HSE06 gives BaSrMg2In6 in C222, no. 21 (-4.5% biaxial strain in the (001) plane, other dimensions held) an electronic density of states near the Fermi level (within about 0.2 eV) of 0.250 states/eV per atom, a total energy per atom referenced to zero strain of 42.09 meV/atom and an average in-plane stress (tensile positive) of -5.832 GPa.
PBEsol+U predicts that Mg3HgS3Se in Amm2 (on the lattice of Cd3HgS3Se) has a calculated lowest direct bandgap of 1.262 eV.
LDA predicts that Heusler VNi2Al has an average volume per atom of 11 Å3/atom.
r2SCAN+rVV10 predicts that Hf3Nb2Se9Te in P3m1 has a density of 7.054 g/cc, a ⟨d_NN⟩ of 2.655 Å, a unit-cell edge length a of 3.673 Å, a c lattice constant of 31.43 Å and a mean distance between the niobium site and the 6 closest atoms of 2.677 Å.